{"compound": "otherwise H-covered Si(001)-2×1", "system": "band of the rock of SiH3 bonded to Ge (2 modes per cell) at the reacting site after the step SiH4(g) → SiH3* + H* (at the two atoms of one dimer (bare Si and bare Ge)), 2.4 nm² cell", "method": "PBEsol", "remark": "the product may have lower forms", "harmonic vibrational frequency (intensity-weighted average) [cm⁻¹]": 479}
{"compound": "corundum (Al2O3)", "system": "Zn on the Al site adjacent to C on the Al site, charge 0, C1 symmetry, local vibrational mode: the highest of 3", "method": "RPBE at r2SCAN's lattice", "remark": "its lab check passed, but had no case like this", "vibrational frequency in the harmonic approximation [cm⁻¹]": 1453}
{"compound": "GaN(10-10) surface with each top-layer Ga capped by one NH2 and each top-layer N by one H", "system": "band of the rock of NH2 bonded to Ga (mixed with the wag of NH2 bonded to Ga; 6 modes per cell), 1.0 nm² cell", "method": "rev-vdW-DF2", "harmonic vibrational frequency (intensity-weighted average) [cm⁻¹]": 843}
{"compound": "amorphous SiO2 surface carrying 4.1 × 10¹⁴ OH/cm²", "system": "band of the bend of OH bonded to Si (mixed with the torsion of OH bonded to Si; the 3rd highest in wavenumber of 3 such; one mode per cell) at the reacting site after the step O-H* + SiMe2(NMe2)2 → O-SiMe(NMe2)2* + CH4, 1.5 nm² cell", "method": "r2SCAN+rVV10", "remark": "such values missed their lab check in r2SCAN+rVV10; one small patch, and a learned potential made the glass; the product may have lower forms", "vibrational frequency in the harmonic approximation [cm⁻¹]": 951}
{"compound": "(0001)-oriented β-Si3N4 with 6.0 NH2 and 6.0 NH surface species per nm²", "system": "band of the Mo-F stretch of F bonded to Mo (2 modes per cell) at the reacting site after the step N-MoF5* + N2H4 → N-MoF4(NHNH2)* + HF (earlier: MoF6 binds at N-H and loses F as HF; one surface proton had also moved), 1.5 nm² cell", "method": "r2SCAN+rVV10", "remark": "such values missed their lab check in r2SCAN+rVV10; the product may have lower forms; less sure, as it couples to atoms that were held", "harmonic vibrational frequency (intensity-weighted average) [cm⁻¹]": 547, "harmonic frequency with H replaced by D [cm⁻¹]": 536}
{"compound": "Ge(100)-(2×1), with one H on each dimer atom", "system": "band of the antisymmetric C-H stretch of CH2 bonded to C and N (2 modes per cell) at the reacting site after the step Ge-H* + Hf(NEtMe)4 → Ge-Hf(NEtMe)3* + HNEtMe, 1.3 nm² cell", "method": "rev-vdW-DF2", "remark": "the product may have lower forms", "harmonic vibrational frequency (intensity-weighted average) [cm⁻¹]": 2864}
{"compound": "monoclinic HfO2", "system": "N on the O site adjacent to Al on the Hf site, charge +3, at a 3-fold site of O, C1 symmetry, local vibrational mode: the 2nd highest of 2, an asymmetric O-N-O stretch", "method": "HSE06 at r2SCAN's lattice", "remark": "its lab check passed, but had no case like this", "vibrational frequency in the harmonic approximation [cm⁻¹]": 1078}
{"compound": "AlN(10-10) surface with each top-layer Al capped by one NH2 and each top-layer N by one H", "system": "loss peak (mostly the scissor of NH2 bonded to Al) in the infrared difference spectrum (after less before, reacting groups only, field normal to the surface, 20 cm-1 line width) of the step N-H* + Hf(NMe2)4 → N-Hf(NMe2)3* + HNMe2, 0.9 nm² cell", "method": "r2SCAN+rVV10", "remark": "noisy force constants; the product may have lower forms", "vibrational frequency in the harmonic approximation [cm⁻¹]": 1558}